Calculated properties

| compound | space group | functional | atomic volume [Å^3/atom] |
|---|---|---|---|
| GeSc2SeTe3 | Imm2 | PET-OMAD-S (machine-learned potential) | 26.9 |
| ordered Si2.5Ge1.5C | I-4m2 | PET-OMAD-S (machine-learned potential) | 16.1 |
| CdMg2O3 | I-4m2 | MACE-MPA-0 (machine-learned potential) | 13.7 |
| ordered Cd0.2Mg0.8O | I-4m2 | PET-OMat-S (machine-learned potential) | 13.1 |